Simulation summary

Compound  Symmetry  Case  Theory  Distance between F and its nearest neighbor Al in the +1 charge state [Å]  Distance between F and its nearest neighbor Al in the -1 charge state [Å]
Ga7AlAs8  F-43m  F at an interstitial site, an ordered alloy  r²SCAN  1.76  1.82